Calculated properties

Task: estimate the HSE06 result for an O vacancy in a stack of monoclinic HfO2(010) between TiN(001) electrodes with 7.5 more O per nm² (4.6 Å from the electrode's outer plane at interface 1, in the monoclinic HfO2, at a site bonded to 4 Hf, 9.4×10¹³ per cm²) (remark: one site in one model; only metastable here).
Answer: charge state adopted at the electrode's Fermi energy 1 e, number of electrons transferred from the defect to the electrode (Bader) 0.39 and shortest Hf-Hf distance across the vacancy 3.38 Å